Calculated properties

TlTmS2 (space group R-3m, no. 166) by r²SCAN+rVV10 shifted to the HSE06 gap (remark: 4f levels left out) => theoretical absorption onset energy minus bandgap 1.44 eV, threshold energy for direct absorption of 10 per micrometer 3.70 eV, absorption coefficient at 589 nm from direct transitions 0.00 per μm, ideal solar cell efficiency for a 0.5 μm thick absorber with direct absorption only 1.1 %
Tl3Sm2TbS6 (space group C2/m, no. 12) by r²SCAN+rVV10 shifted to the HSE06 gap (remark: 4f levels left out) => theoretical absorption onset energy minus bandgap 0.84 eV, threshold energy for direct absorption of 10 per micrometer 3.72 eV, absorption coefficient at 589 nm from direct transitions 0.00 per μm, ideal solar cell efficiency for a 0.5 μm thick absorber with direct absorption only 2.7 %